Simulation summary

Q: What does r²SCAN+rVV10 give for a free-standing (111) slab of monoclinic (P21/c) HfO2 with 2 cation layers (4 H2O adsorbed on each surface per 49 Å² cell) (remark: not checked against measurements)?
A: The average bond distance in metal layer 1 counting inward from the surface (mean of top and bottom) is 2.126 Å.

Task: estimate the r²SCAN+rVV10 result for an unsupported 6-cation-layer (101) slab cleaved from ferroelectric o-ZrO2 (Pca21) (spontaneous polarization along c, (1×2) supercell, 1 O²⁻/74 Å² shifted from the − face to the + face) (remark: not checked against measurements).
Answer: average bond length in cation layer 1 from the positive polar surface 2.085 Å, average bond length in cation layer 2 from the positive polar surface 2.161 Å, average bond length in cation layer 3 from the positive polar surface 2.150 Å, average bond length in cation layer 4 from the positive polar surface 2.148 Å, average bond length in cation layer 5 from the positive polar surface 2.134 Å and average bond length in cation layer 6 from the positive polar surface 2.075 Å